Computed values

When the reaction H(surface) + 1/2 Br2(g) → Br(surface) + 1/2 H2(g) on 4H-SiC(000-1), with one H on each top C atom, after replacing 12.2 H per nm² by Br (0.98 nm² cell) is calculated with r²SCAN+rVV10 (remark: this method missed its lab check on metals; a rebuilt layer, which a real surface needn't reach; on the hexagonally stacked one of this polytype's two terraces), the integral reaction energy at this coverage, averaged from zero coverage is 0.84 eV.